| crystal | symmetry | case | method | remark | result |
|---|---|---|---|---|---|
| SrPdGa2(11-20) slab | R-3m, #166 | 8.6 Å slab | GGA-PBEsol | - | E_vac − E_F 3.54 eV |
| BaCaSb | P4/nmm | - | rMS-RPBEl | - | electronic DOS in a window of about ±0.4 eV centered on the Fermi energy 1.128 states/eV per atom |
| Chevrel-phase Mo6TlS8 | - | Se-on-S substitution (Se_S) (3-fold site), site fraction 1/16 | GFN1-xTB (tight binding) | - | electronic DOS in a window of about ±0.4 eV centered on the Fermi energy 1.022 states/eV per atom |
| Mn6Ga5 | P63/mmc, #194 | neutral interstitial H atom (H_i), Ga-rich limit, 44-atom supercell | GGA-PBEsol | - | formation energy 0.15 eV |
| Y2RhAl4Ge2(001) slab | I4/mmm, #139 | 9.8 Å slab | r²SCAN | - | γ_surf 1.04 J/m2 |
| Pt3Pd5 | R-3m, #166 | neutral Pd vacancy (V_Pd) (site 1 of 3), Pt-rich limit, 32-atom supercell | HSE | doubtful: it includes the strain energy of another functional's geometry | formation energy 0.82 eV |
| CdHgZn2Te4 | P-4m2, #115 | Se-on-Te substitution (Se_Te) (next to 2 Hg and 2 Zn), 25% Se substitution | HSE | - | calculated largest gap near E_F 1.150 eV; calculated HOMO-LUMO energy gap ΔE_HL 1.150 eV |
| K2Te3 | Pnma, #62 | Na-on-K substitution (Na_K), site fraction 1/24 | GGA-PBEsol | - | energy of substitution 0.47 eV |
| Li3TiCo8Si4 | Pm-3m, #221 | - | PET-OMat-S (machine-learned potential) | - | volume 10.6 A^3/atom |
| Hf2TaNbGe2(100) slab | Immm, #71 | 5.7 Å slab | HSE03 | - | electronic DOS in a window of about ±0.2 eV centered on the Fermi energy 0.899 states/eV per atom |
| Ti3Nb3Ge4 | C2, #5 | - | r²SCAN | - | electronic DOS in a window of about ±0.4 eV centered on the Fermi energy 0.405 states/eV per atom |
| MnPtNi2N | P4/mmm, #123 | Cd-on-Mn substitution (Cd_Mn), site fraction 1/8 | r²SCAN | - | energy of substitution 1.91 eV |